First-principles data

* MoO$_2$Cl$_2$ adsorbed on a bare TiSi$_2$ (C54) (001) slab, coverage 0.64 per nm², reacted: split into MoO2Cl (on Si and Ti) and Cl (on Ti), 1 Mo-Cl bond opened: rev-vdW-DF2 (remark: not checked against measurements; the thin slab distorts; the surface is metastable, as it has a lower form; other products may be lower) energy change on reactive adsorption of the gas-phase molecule (negative if exothermic) -5.29 eV
* bare TiN(100) slab, reaction MoF6 → MoF6* (between the inhibitors) at a full inhibitor layer of bis(dimethylamino)dimethylsilane (bound by SiMe2(NMe2)2 → SiC4H12N* + C2H6N*; 1.1 per nm²), less one molecule per cell,, 1.78 nm² cell, gas at 10 Pa: transition-state theory on rev-vdW-DF2//r2SCAN+rVV10 (remark: not checked against measurements; a lower path may exist; from a constrained structure, not a true saddle; the top may be a constrained point on the way into the layer; with estimated vibrations) lg(k/s⁻¹) for the reaction starting from the adsorbed state, 400 °C -9.1
* Σ19 (32-50)[0001] symmetric tilt grain boundary in hcp Hf: RPBE (remark: not checked against measurements; the work of separation may be too high; may not be converged; may depend on the cell's size) work of separation per unit area 3.02 J/m^2
* reaction RhO(chd)* → Rh(chd)* + O* on Rh(111), chd: 1,3-cyclohexadiene: harmonic transition-state theory on r2SCAN+rVV10//rev-vdW-DF2 (remark: the same calculation in rev-vdW-DF2 missed its lab check on barriers; the slab's lower magnetic state isn't used) log10 of the rate constant of the forward reaction in s⁻¹ at 200 °C 11.6, log10 of the rate constant of the forward reaction in s⁻¹ at 300 °C 11.8, log10 of the rate constant of the forward reaction in s⁻¹ at 400 °C 11.9, log10(k$_{rev}$/s⁻¹) at 300 °C, per site at unit coverages 10.5